- BaNiSn(110) slab (P2₁3), film 9.7 angstroms in thickness: HSE WF 2.47 eV
- Ti₃Ga (Pm-3n): r²SCAN lattice parameter a 5.055 Å
- Ba2Sr8Mg (C2/m): r2SCAN+D4 density of electronic states g(E) within roughly 0.4 eV on either side of the Fermi level 1.360 states/eV per atom
- TaPt₂S₂Se₄ (Cm), neutral S-on-Se antisite defect (S_Se) (site 3 of 4), periodic cell with 27 atoms: r2SCAN+D3(BJ) mean outward relaxation of the nearest neighbours around the defect 0.001 Å, maximum host-atom displacement Δr_max 0.296 Å
- Ni₂HfGe₂(100) slab (P4/nmm), film 3.8 angstroms in thickness: r2SCAN+rVV10 surface energy per unit area 1.66 J m-2
- Zn₂PAt(110) slab (I-42d), film 8.5 angstroms in thickness: GGA-PBEsol electron affinity (EA) 3.64 eV
- 24R-SiC (R3m), Cl substituting for C (site 3 of 8), 12.5% Cl: GFN1-xTB (tight binding) calculated ε(lowest unoccupied) − ε(highest occupied) 0.000 eV
- In₅Ga₃P₅Sb₃ (P1), Cd on the Ga site (Cd_Ga) (site 2 of 3), substituted fraction x = 1/6: r²SCAN calculated ε(lowest unoccupied) − ε(highest occupied) 0.000 eV